Simulation summary

formula; space group; case; method; result
Th₃Ge₂; P4/mbm; -; r2SCAN+SOC; electronic DOS in a window of about ±0.2 eV centered on the Fermi energy 0.801 states/eV per atom
fluorite-type Al₂Cu; Fm-3m; -2% (001) biaxial strain; r2SCAN; "electronic DOS in a window of about ±0.2 eV centered on the Fermi energy 0.267 states/eV per atom; Fermi-surface average of vF 11.61 10⁵ m/s; strain energy per atom 7.407 meV per atom; mean biaxial stress (tension positive) -4.062 GPa"
RuNi₂AgAl₄; R-3m; +1.2% (0001) biaxial strain; PBE; "electronic DOS in a window of about ±0.2 eV centered on the Fermi energy 0.316 states/eV per atom; strain energy per atom 3.390 meV per atom; mean biaxial stress (tension positive) 3.368 GPa"
TaMoS₄; P-6m2; -; PW91; electronic DOS in a window of about ±0.2 eV centered on the Fermi energy 0.387 states/eV per atom
AlBNAs; R3m; at 1 gigapascals; rev-vdW-DF2; electronic DOS in a window of about ±0.2 eV centered on the Fermi energy 0.147 states/eV per atom
Rb₂HgCrF₆; Fm-3m; -; r2SCAN; "electronic DOS in a window of about ±0.2 eV centered on the Fermi energy 0.900 states/eV per atom; spin polarization near EF 60.23 %; highest spin magnetic moment among all atomic sites 2.452 μB"
Nb₃MoN₄; Pmm2; +4.5% uniaxial deformation along [010], cell otherwise fixed; LAK; electronic DOS in a window of about ±0.2 eV centered on the Fermi energy 0.295 states/eV per atom
RuCoPdSi₆; P3m1; -; PBE; electronic DOS in a window of about ±0.2 eV centered on the Fermi energy 0.332 states/eV per atom